Within CHGNet 0.3.0 (machine-learned potential), the (001) surface of BaPtSi [P213] (6.6 Å film) is found to have a surface energy σ of 0.48 J m-2.
A neutral Cd interstitial in AuCdSb [F-43m] (24-atom cell) was studied in PBEsol (remark: doubtful: the average over energy may be far from the value at the Fermi level itself, and can even change the other way), where its density of electronic states g(E) within roughly 0.4 eV on either side of the Fermi level equals 0.337 states/eV per atom.